Calculated properties

## SrLa2 [I4/mmm]
DFT-HSE06 results
density of states within about 0.2 eV of the Fermi energy: 0.980 states/eV per atom
⟨v_F⟩: 2.913 10⁵ m/s

## W2RhAl [No. 139]
MACE-MPA-0 (machine-learned potential) results
remark: without LO-TO splitting
highest optical phonon frequency at Γ: 204 1/cm

## copper indium telluride (CuInTe2) [No. 31]
rev-vdW-DF2 results
remark: doubtful: it includes the strain energy of another functional's geometry
formation enthalpy: -0.16 eV per atom
measured: CuInTe2 (I-42d): formation enthalpy = -107.1 kJ/mol

## Sn2PtSe6 [No. 162], ε_biax = +1.5% in the (0001) plane
rVV10 results
min. optical phonon freq. at Γ (imag. as negative): 54.73 1/cm

## Sn4S6TeSe [No. 156]
HSE06+D3(BJ) results
calculated VBM–CBM gap: 1.42 eV

## Al7N2P4As [No. 160]
DFT-PBEsol results
incompressibility: 96 GPa

## Ag2CuAl3 [No. 65]
DFT-r2SCAN results
remark: without LO-TO splitting
highest optical phonon frequency at Γ: 305 1/cm

## ordered Sn0.375Ge0.625 [No. 25]
OFR2 results
average volume per atom: 26.6 A^3/atom

## SrAuSi [No. 187]
rev-vdW-DF2 results
average volume per atom: 24.4 A^3/atom

## As2O2Se [I4/mmm]
N12 results
average volume per atom: 13.8 A^3/atom

## Ag2GeCdCl6 [R3]
DFT-HSE06 results
remark: without LO-TO splitting
highest optical phonon frequency at Γ: 249 1/cm

## TiV2MoS6 [No. 146]
DFT-r2SCAN results
remark: without LO-TO splitting
highest optical phonon frequency at Γ: 421 1/cm